Computed values

| Crystal | Space group | Functional | Density of states at the Fermi energy including spin-orbit interaction [per eV per atom] |
|---|---|---|---|
| MgBi2 | P4/nmm | r2SCAN+rVV10 | 0.40 |